119Sn Mössbauer spectroscopy of ordered Rh2ZnSn0.5Si0.5 (space group P4/mmm) was studied in r2SCAN, where its isomer shift at Sn nuclei (CaSnO3 or SnO2 standard) equals 1.22 mm/s, its tin quadrupole splitting Δ equals 0.54 mm/s, its Vzz(Sn) equals -6.57 ×10²¹ V/m² and its EFG asymmetry parameter η at the Sn site equals 0.00.

Within r2SCAN, Al9Rh8Ti13 (space group R3m) is found to have a first-neighbor distance r(Rh–Al) of 2.49 Å and a first-neighbor distance r(Ti–Rh) of 2.53 Å.

Within r²SCAN+U, Sr2TaVO6 (space group I4/m) is found to have a Vzz(Sr) of -2.54 ×10²¹ V/m², an EFG asymmetry parameter η at the Sr site of 0.00, a magnitude of e²qQ/h at the Sr site of 18.7 MHz, a highest Sr NQR frequency of 3.12 MHz, a Vzz(Ta) of -4.18 ×10²¹ V/m² and an EFG asymmetry parameter η at the Ta site of 0.00.

Within r2SCAN, InBiO3 (space group C2/c) is found to have an electron density-of-states effective mass of 0.89 mₑ, a conduction band effective density of states Nc at 300 K of 2.1e+19 per cm³, a CB1–CB2 separation of 0.22 eV, a hole effective mass of 4.0 mₑ, a density of states effective mass of holes of 9.0 mₑ and an effective density of states at the valence band edge at 300 K of 6.8e+20 per cm³.

Rh3CuO6 (space group R3) was studied in r²SCAN+U, where its magnetization M equals 0.20 μ_B/atom.

Within r2SCAN, La2RuIrP2O2 (space group P-4m2) is found to have a reflectivity at 450 nm of 33 %, a reflectivity at 550 nm of 39 %, a reflectivity at 633 nm of 39 % and a reflectivity at 650 nm of 39 %.

RhZnY2O6 (space group P2_1/c) was studied in r2SCAN, where its 4d-projected electron count per Y site in the occupied bands equals 1.2, its normalized first moment of the occupied Y 4d projected density of states about the VBM equals -3.79 eV, its 3d-projected electron count per Zn site in the occupied bands equals 9.9, its normalized first moment of the occupied Zn 3d projected density of states about the VBM equals -5.30 eV, its 4d-projected electron count per Rh site in the occupied bands equals 7.0 and its normalized first moment of the occupied Rh 4d projected density of states about the VBM equals -3.23 eV.

NiCrAs (space group Pnma) was studied in r2SCAN, where its Vzz(Cr) equals -1.45 ×10²¹ V/m², its EFG asymmetry parameter η at the Cr site equals 0.15, its magnitude of e²qQ/h at the Cr site equals 5.25 MHz, its highest Cr NQR frequency equals 2.63 MHz, its Vzz(Ni) equals 0.76 ×10²¹ V/m² and its EFG asymmetry parameter η at the Ni site equals 0.58.